CsLiBe2As2 in #164 was studied in r2SCAN, where its magnetic moment per atom equals 0.0 μB per atom.

Within PBE, Li3ScCl6 in #12 is found to have a magnetic moment per atom of 0.0 μB per atom.

Gd2LuScS6 in #14 was studied in r2SCAN (remark: the magnetic order is undecided), where its magnetic moment per atom equals 0.0 μB per atom.

Within PBE, cubic Laves phase HfZn2 is found to have a magnetic moment per atom of 0.3 μB per atom.

Within r2SCAN, Li2TiO3 in #36 is found to have a magnetic moment per atom of 0.0 μB per atom.

Within r²SCAN+U, Li2MgNi2O5 in Cm (remark: the magnetic order is undecided) is found to have a magnetic moment per atom of 0.2 μB per atom.

Sc6MgZnN2 in #225 was studied in r2SCAN, where its magnetic moment per atom equals 0.0 μB per atom.

Th2Fe8Co9 in R-3m was studied in r2SCAN, where its magnetic moment per atom equals 1.8 μB per atom.